r2SCAN+rVV10 run on amorphous SiO₂ surface with a coverage of 4.1 OH/nm², etch step (*O)SiF3 + HF(g) + MeOH(g) → *OH + CH3OH(g) + SiF4(g) (HF breaking the last Si-O back bond, with MeOH as the proton's relay; once the site has reacted with 2 HF), reacting Si initially has nearest neighbors F at 1.56, 1.57 and 1.57 Å and O at 1.60 Å and loses its bond to the one at 1.60 Å, 1.45 nm² cell (remark: not checked against measurements; a better way to the gas may need less; one patch of a glass that a learned potential made; one site of one small amorphous model; the surface is metastable, as it has a lower form) finished: desorption energy of both gaseous products = 1.17 eV